## ZrSnS4, atomically thin sheet
HSE12s results
ionisation energy: 7.40 eV

## ZrSnSe4 [P2/c], atomically thin sheet, N = 2 layers
LDA results
ionisation energy: 6.18 eV

## Ra2TeH2, (101) film, about 8 Å thick (on the ordered crystal's own axes)
mTASK results
ionisation energy: 2.14 eV

## RhTeBr [P2_1/m], atomically thin sheet, N = 2 layers
LDA results
ionisation energy: 5.93 eV

## In3Al2P3Sb2 [Cm], (010) face, slab thickness = 6.3 Å
HSEsol results
ionisation energy: 5.58 eV

## ordered Ge0.8Si0.2 [I4_1/amd], (001) face, film thickness: 14.0 Å, termination: H
r²SCAN+rVV10+SOC results
ionisation energy: 4.67 eV

## CdCN2 [I-42d], (110) face, slab thickness = 6.9 Å
GGA-PBEsol results
ionisation energy: 6.03 eV

## Cu2CdGeSSe3 [Cm], (010) face, slab thickness = 4.0 Å
GGA-PBEsol results
ionisation energy: 5.59 eV

## K6O2Se [P-31m], (11-20) surface, 3.4 Å film
r²SCAN results
ionisation energy: 2.46 eV

## Sb2SeTe2 [P21/m], sheet, 3 layers
r²SCAN+D3(BJ) results
ionisation energy: 4.97 eV

## InGa3Se3S, neutral selenium vacancy defect (Vac_Se) (next to 3 Ga) in a sheet, 48-atom simulation cell
GGA-PBEsol results
ionisation energy: 5.58 eV

## CuC4N2H4Cl2, Hg substituting for Cu in a sheet, 1 in 4
r²SCAN+D3(BJ)-ATM results
ionisation energy: 5.93 eV